At the PBEsol ΔSCF on r²SCAN+rVV10 geometries level, a surface Ir atom (bonded to 9 Ir, and to N of the adsorbate; 1.1 Å below the adsorbate-free surface's top heavy atom) beside intact adsorbed tBuNH2 on Ir(111), with a quarter layer of O in fcc hollows (2×2) (coverage 0.98 per nm²) (remark: its lab check passed, but had no case like this) shows a BE(Ir 4f7/2) relative to the Fermi edge with single-line experimental calibration of 60.49 eV and an Ir 4f7/2 CLS relative to the substrate component of -0.31 eV.